Calculated properties

TASK on r2SCAN geometries predicts that bulk GaAs (F-43m) in which Si substitutes for 6.25% of the Ga (N_Si = 1.4×10²¹ cm⁻³) (regularly spaced neutral dopants, constrained to the pristine r2SCAN cell, no SO coupling) (remark: not checked against measurements) has a doping-induced valence band edge shift (aligned at the host cores) of -0.110 eV, a retained spectral weight at the valence band maximum (VBM) of 98 %, a proportion of the VBM wavefunction residing on Si of 0.7 %, a dopant-induced CB edge shift (host-core reference) of -0.167 eV, a spectral weight retained by the conduction band edge of 96 % and a fraction of the conduction band edge state on silicon of 4.5 %.
rev-vdW-DF2//r2SCAN+rVV10 gives the reaction NH2* + aniline → NHPh* + NH3 on aminated monoclinic HfO2(001), with 3.8 bridging NH2 and 3.8 bridging OH per nm² (1.06 nm² cell) (remark: r2SCAN+rVV10 missed its lab check on barriers; the slab has a lower form) an ETS − EIS, with the adsorbed state as initial state (IS) of 0.85 eV and an energy of the transition state with respect to the separated reactants of 0.03 eV.
DD-r2SCAN gives Cu on Si's site in α-quartz SiO2 (space group P3221) (net spin 4 μB at charge +1 and 3 μB at charge 0) (remark: the same atoms are lower as another defect; the carrier changes its orbital on the way; such barriers missed their lab check, and real ones can be far lower) an Eb (Marcus), hole capture, q = 0 of 0.34 eV.
r2SCAN+rVV10 gives a loss peak (mostly the Si-H stretch of SiH bonded to three Si) in the infrared difference spectrum (after less before, reacting groups only, field normal to the surface, 20 cm-1 line width) of the step Si-H* + Hf(NEtMe)4 → Si-Hf(NEtMe)3* + HNEtMe on H–Si(100)(2×1) with one Si–H bond per dimer atom (slab model with a cell area of 1.2 nm²) (remark: the product may have lower forms) a harmonic frequency of 2157 cm^-1.
RPBE//rev-vdW-DF2 predicts that *MoF5 → *MoF4 + *F on Mo(110) predosed with boron to 23.2 atoms nm⁻² (periodic surface cell of 1.12 square nanometres) (remark: the saddle has no imaginary mode on a rigid slab) has a TS energy vs. gas-phase reactant of -0.91 eV and an ETS(covered) − ETS(clean), both relative to the gas phase of 1.58 eV.
r2SCAN on rescaled PBEsol geometries gives a free-standing (110) slab, 1.2 nm thick, of CoAl (cobalt aluminide) (space group Pm-3m, No. 221) (6-atomic-layer film with current flowing along [1-10] at 300 K) (remark: not checked against measurements) a ballistic conductance per unit width for a Fermi level shift of -0.2 eV of 7.56 G₀/nm, a ballistic conductance per unit width for a Fermi level shift of -0.1 eV of 7.61 G₀/nm, a ballistic conductance per unit width for a Fermi level shift of +0.1 eV of 5.73 G₀/nm and a ballistic conductance per unit width for a Fermi level shift of +0.2 eV of 6.51 G₀/nm.
rev-vdW-DF2 gives Al(CH3)2F/Al-terminated RuAl(100) with an F precoverage of 13.0 nm⁻² (periodic surface cell of 1.07 square nanometres) (remark: this method missed its lab check on clean surfaces; the layer rearranges into a higher form than its reference, and a lower one may exist; an adsorbed state may be short-lived) a binding energy to the surface (negative if bound) of 0.35 eV and a ΔΔE_ads vs. clean surface (positive = weaker binding) of 2.26 eV.
LAK on r2SCAN geometries predicts that the O atom (of those within 4 Å) whose 1s level changes most at an O vacancy holding one H (charge +1) in amorphous oxide with a metal composition of In:Ga:Zn = 3:1:2 (remark: such values missed their lab check; a learned potential made the glass; some sites aren't minima in HSE06; some sites include a lasting rearrangement of the glass) has an unsigned ¹⁷O QCC (C_Q), avg. of 19 sites of 3.65 MHz, a lowest absolute value of C_Q(¹⁷O) across 19 sites of 1.16 MHz, a max abs(C_Q) of ¹⁷O over 19 sites of 5.20 MHz and a variability (1 SD) in the magnitude of the ¹⁷O QCC (C_Q) across 19 sites of 1.05 MHz.
r2SCAN+rVV10 gives the reaction NH2* + imidazole → N2C3H3* + NH3 on amorphous Si3N4 film surface with NH2 and NH site densities of 4.3 and 4.3 nm⁻², respectively (1.16 nm² periodic slab model) (remark: this method missed its lab check on barriers; its edge-sharing tetrahedra may be unusually reactive; one patch of a glass that a learned potential made; other bonds change too; the slab has a lower form) an ETS − EIS, with the adsorbed state as initial state (IS) of 1.68 eV and an energy of the transition state with respect to the separated reactants of 0.72 eV.
r²SCAN predicts that an O atom (bonded to 4 Zn; 2.87 Å from the defect) at an O vacancy holding one H (charge -1; as H on metal; the missing O was bonded to 2 In and 2 Zn; nearest metals Zn at 1.9 Å, In at 2.0 Å, In at 2.5 Å, Zn at 2.8 Å and In at 3.5 Å) in amorphous InGaZnO4 generated with a cooling rate of 270 K/ps (remark: such values missed their lab check; a learned potential made the glass; metals trap two of the electrons, and in HSE06 such forms are almost never as stable as charge +1; includes a lasting rearrangement of the glass) has a ¹⁷O quadrupolar coupling constant C_Q of 0.58 MHz and a ηQ of 0.83.
r²SCAN gives CaAuIn (space group Pnma, No. 62) (r2SCAN-relaxed structure, b < a < c) an a-axis ρ₀λ figure of merit in the constant-mean-free-path approximation of 31.2 ×10⁻¹⁶ Ω m², a product of bulk resistivity and electron mean free path for current along b, with constant mean free path of 17.4 ×10⁻¹⁶ Ω m², a (ρ₀λ)_c, constant mean free path of 19.7 ×10⁻¹⁶ Ω m² and a resistivity-mean free path product ρλ in the constant-λ approximation (from the orientationally averaged conductivity) of 21.4 ×10⁻¹⁶ Ω m².
rev-vdW-DF2 gives the reaction Pt(acac)* + H* → Pt* + Hacac* on Si-terminated PtSi(011) (axes b < a < c) (Hacac: acetylacetone (enol), acac: acetylacetonate) (remark: this method puts whole depositions too far uphill) a ΔEr (each adsorbed species calculated separately) of 1.02 eV.